First-principles data

Within r²SCAN+rVV10, Pt3Sn(111) on top of IrO2(100) is found to have an interlayer distance at the interface of 1.69 angstrom. the BaTiO3(010) (Amm2)/SrMg2As2(0001) (P-3m1) heterojunction was studied in r²SCAN+rVV10 with HSE06 band edges, where its Ev(BaTiO3) - Ev(SrMg2As2) equals -3.31 eV and its Ec(BaTiO3) - Ec(SrMg2As2) equals -1.65 eV.